First-principles data

We ran PET-MAD-S 1.6 (machine-learned potential) on Al substituting for Si in SrSi2 (space group P4132) (1 in 16) and found that its energy of substitution is 0.09 eV. We ran DFT-PBE on a Cu-for-Mg substitution (Cu_{Mg}) in ordered Mg0.5Cd0.25Zn0.25O (space group P4/mmm) (1 in 8) and found that its energy of substitution is 4.82 eV. We ran PBE+D3(BJ) on an In-for-Sn substitution (In_{Sn}) (site 1 of 2) in SnGeSiN4 (space group Pm) (1 in 4) (remark: doubtful: it includes the strain energy of another functional's geometry) and found that its energy of substitution is 1.55 eV. We ran PET-MAD-S 1.6 (machine-learned potential) on a Zn-for-Al substitution (Zn_{Al}) in Hf2CuAl3 (space group R-3m) (1 in 12) and found that its energy of substitution is 0.48 eV.